Simulation summary

Calculations on a Ga atom (bonded to 5 O; 3.64 Å from the defect) at an O vacancy (charge 0; the missing O was bonded to 1 In, 2 Ga and 1 Zn; nearest metals In at 1.6 Å, Ga at 1.7 Å, Ga at 2.3 Å, Zn at 2.8 Å and Ga at 3.4 Å) in non-crystalline In–Ga–Zn oxide with [In]:[Ga]:[Zn] = 2:3:1 with HSE06 on r2SCAN geometries (remark: such values missed their lab check; a learned potential made the glass) yield a ⁷¹Ga quadrupole coupling C_Q (eQV_zz/h) of 10.0 MHz.